Q: What does DFT (PBEsol) give for a Si-for-As substitution in La6As2P3Se (space group P-1, triclinic) (substituted fraction x = 1/6)?
A: The substitution energy is 2.2 eV.

Task: estimate the PET-OMat-S+D3(BJ) (machine-learned potential) result for Ge substituting for Ga in AgGaO2 (space group Pna21) (1 in 8).
Answer: substitution energy 0.5 eV

Q: What does HSE06+D3(BJ) give for a Ga-for-Sn substitution (site 2 of 2) in ZrNbSn2S8 (space group Pm, monoclinic) (substituted fraction x = 1/8) (remark: doubtful: it includes the strain energy of another functional's geometry)?
A: The substitution energy is -0.5 eV.

Task: estimate the HSE06 hybrid DFT result for a Ga-for-Sn substitution in PtAu2Sn3 (space group R-3c, rhombohedral) (substituted fraction x = 1/12).
Answer: substitution energy 0.0 eV

Q: What does HSE06 hybrid DFT give for an Al-for-As substitution (8-fold site) in niobium diarsenide (NbAs2) (space group C2/m, monoclinic) (substituted fraction x = 1/24) (remark: doubtful: it includes the strain energy of another functional's geometry)?
A: The substitution energy is 1.9 eV.

Task: estimate the DFT (PBEsol) result for a W-for-Mg substitution in cubic trimagnesium dinitride (substituted fraction x = 1/24).
Answer: substitution energy 4.4 eV

Task: estimate the r2SCAN+D3(BJ) result for a Zn-for-Mo substitution in wolframite-type magnesium molybdate (space group P2/c, monoclinic) (substituted fraction x = 1/4) (remark: doubtful: it includes the strain energy of another functional's geometry).
Answer: substitution energy 10.0 eV

Task: estimate the HSE06 hybrid DFT result for a Cu-for-Ge substitution in Sc3CoGa3Ge2 (space group P31m, trigonal) (substituted fraction x = 1/6) (remark: doubtful: it includes the strain energy of another functional's geometry).
Answer: substitution energy 0.6 eV

Q: What does mBEEF give for a Nb-for-Ir substitution in Ca4IrO6 (space group R-3c, rhombohedral) (substituted fraction x = 1/4) (remark: doubtful: it includes the strain energy of another functional's geometry)?
A: The substitution energy is -7.0 eV.

Task: estimate the HSE06 hybrid DFT result for a vanadium-for-Ta substitution (site 2 of 2) in Ta2WMoN4 (space group P2/m, monoclinic) (substituted fraction x = 1/8) (remark: doubtful: the cells may differ in a second way, such as a distortion that only some of them made, so their differences needn't come from the stated change).
Answer: substitution energy 0.0 eV

Task: estimate the r2SCAN-L result for a Hf-for-Nb substitution (site 1 of 3) in Ta5Nb3C2N2 (space group P3m1, trigonal) (substituted fraction x = 1/12) (remark: doubtful: it includes the strain energy of another functional's geometry).
Answer: substitution energy -0.4 eV

Q: What does r2SCAN meta-GGA give for Fe substituting for Pt in PtNiAl3 (space group P3m1) (1 in 6)?
A: The substitution energy is 2.8 eV.

Q: What does DFT (PBEsol) give for a Sb-for-Te substitution in CsRbTeSe (space group P3m1, trigonal) (substituted fraction x = 1/9)?
A: The substitution energy is 1.5 eV.

Q: What does r2SCAN meta-GGA give for Cd substituting for Mg in CaMg2Au2 (space group I4/mmm) (1 in 10)?
A: The substitution energy is 0.3 eV.

Q: What does r2SCAN meta-GGA give for an In-for-Al substitution (12-fold site) in CoAg2Al2 (space group I4mm, tetragonal) (substituted fraction x = 1/10)?
A: The substitution energy is 0.3 eV.

Task: estimate the r2SCAN meta-GGA result for a La-for-vanadium substitution in paramontroseite vanadium(IV) oxide (substituted fraction x = 1/8).
Answer: substitution energy -2.4 eV